Co₂Fe (C2/m), (110)-oriented surface, 6.8 Å film | PBEsol | γ_surf 2.8 J/m²
Cd₃S₂O (Cc) | optB88-vdW | directionally averaged hole effective mass (harmonic mean) 0.252 m_0
Ga₂S₃, Co_Ga defect (6-fold site) in a sheet, 1 in 16 | PBEsol (remark: doubtful) | ionisation energy 6.4 eV
AlZn₃Sc₂ (P6₃/mmc), neutral Al_Sc defect, 36-atom cell | LDA | DOS within ~0.4 eV of E_F 0.736 states/eV per atom